First-principles data

formula & space group & case & method & remark & surface energy [J/m2] \\
\hline
orthorhombic Y$_2$FeIrGa$_4$ & Amm2, no. 38 & (110) facet, 8.9 Å thick & HISS & not the ground state; doubtful: it includes the strain energy of another functional's geometry & 1.65 \\
trigonal Cs$_3$Cl$_2$Br & P$\bar{3}$m1, no. 164 & (10$\bar{1}$0) facet, 8.6 Å thick & GGA-PBEsol & - & 0.27 \\
orthorhombic MgIrP & Pnma, no. 62 & (100) facet, 12.7 Å thick & GGA-PBEsol & - & 1.43 \\
YHOSe & P21/m & (010) surface, 17.8 Å film & r²SCAN+D3(BJ) & - & 0.86 \\
Ir3Zn7 & C2/m & (100) surface, 13.3 Å film & r²SCAN+SOC & doubtful: it includes the strain energy of another functional's geometry & 1.83 \\
HfTi5Ga6 & Immm & (001) surface, 11.9 Å film & HSE & doubtful: it includes the strain energy of another functional's geometry & 1.73 \\
CdSn4Te5 & I4/m & (100) surface, 9.8 Å film & PET-OMAD-S (machine-learned potential) & - & 0.29 \\
orthorhombic vanadium monoboride & Pnma, no. 62 & (001) facet, 8.5 Å thick & r²SCAN & - & 4.24 \\
Ba4BiI5 & Immm & (100) surface, 5.2 Å film & r²SCAN+SOC & doubtful: it includes the strain energy of another functional's geometry & 0.29 \\
rhombohedral Ir$_2$CoPt & R3m, no. 160 & (11$\bar{2}$0) facet, 8.1 Å thick & GGA-PBEsol & - & 2.90 \\
orthorhombic La$_2$InGe & Amm2, no. 38 & (010) facet, 4.6 Å thick & MACE-MPA-0 (machine-learned potential) & - & 0.85 \\
monoclinic ZrNbNiSi$_2$ & C2/m, no. 12 & (001) facet, 8.2 Å thick & GGA-PBEsol & - & 2.23 \\
tetragonal HfAg & P4/nmm, no. 129 & (001) facet, 6.5 Å thick & PET-OMat-S (machine-learned potential) & - & 2.44 \\
half-Heusler NbCoGe & - & (110) facet, 18.0 Å thick & GGA-PBEsol & - & 2.73 \\
fluorite-type PtSn$_2$ & - & (311) facet, 9.7 Å thick & r²SCAN & - & 0.76 \\
monoclinic ordered Mg$_{0.5}$Cd$_{0.5}$Te & C2/m, no. 12 & (010) facet, 6.3 Å thick & MS-B86bl & doubtful: it includes the strain energy of another functional's geometry & 0.45 \\
orthorhombic AgCuAu$_2$Sn$_2$ & Immm, no. 71 & (001) facet, 6.8 Å thick & LDA (VWN) & doubtful: it includes the strain energy of another functional's geometry & 0.84 \\
monoclinic Ta$_6$Nb$_5$ & C2/m, no. 12 & (001) facet, 12.4 Å thick & r²SCAN & - & 2.79 \\
tetragonal FrCdP & P4/nmm, no. 129 & (101) facet, 8.0 Å thick & BEEF-vdW & - & 0.38 \\
AlB2-type VB2 & P6/mmm & (10-11) surface, 11.7 Å film & SevenNet-0 (machine-learned potential) & - & 1.95 \\
orthorhombic SrCaZnP$_2$ & Cmc2$_1$, no. 36 & (010) facet, 8.0 Å thick & HSE & - & 0.87 \\
Rb4KH5 & R-3m & (11-20) surface, 6.2 Å film & SevenNet-0 (machine-learned potential) & - & 0.30 \\
tetragonal LaRhGe & I4$_1$md, no. 109 & (110) facet, 6.1 Å thick & SevenNet-l3i5 (machine-learned potential) & - & 0.70 \\
monoclinic La$_2$PtGa & P2$_1$/m, no. 11 & (100) facet, 17.1 Å thick & r²SCAN & - & 0.92 \\
Ba6NiCu & P-31c & (11-20) surface, 7.6 Å film & HSE12 & doubtful: it includes the strain energy of another functional's geometry & 0.40 \\
rhombohedral KScSe$_2$ & R$\bar{3}$m, no. 166 & (11$\bar{2}$0) facet, 9.9 Å thick & r²SCAN+rVV10 & - & 0.70 \\
orthorhombic AuAg$_2$ & Immm, no. 71 & (100) facet, 8.5 Å thick & WC & doubtful: it includes the strain energy of another functional's geometry & 1.20 \\
LiNbFeSn & F-43m & (110) surface, 6.5 Å film & GGA-PBEsol & doubtful & 1.93 \\
tetragonal Ti$_4$Nb$_4$Ir & I4/mmm, no. 139 & (100) facet, 9.6 Å thick & LDA & doubtful: it includes the strain energy of another functional's geometry & 2.39 \\
Fe2Ni5 & C2/c & (110) surface, 8.0 Å film & GGA-PBEsol & - & 2.65 \\
monoclinic Ca$_2$AlGeAs & P2$_1$/m, no. 11 & (010) facet, 12.7 Å thick & GGA-PBEsol & - & 0.89 \\
cubic TiNbVSn & F$\bar{4}$3m, no. 216 & (110) facet, 6.8 Å thick & r²SCAN & doubtful & 1.85 \\